ordered In$_{0.5}$Ga$_{0.5}$As$_{0.25}$Sb$_{0.75}$ in No. 115, on the lattice of In2Al2AsSb3; PET-OMAD-S (machine-learned potential); lowest q = 0 optical phonon frequency ν$_{opt}$ (minus sign if imaginary) 42.62 1/cm
Na$_2$PtI$_6$ in No. 148, +3% uniaxial strain along [11-20], other dimensions held; HSE06+D3(BJ); lowest q = 0 optical phonon frequency ν$_{opt}$ (minus sign if imaginary) 36.94 1/cm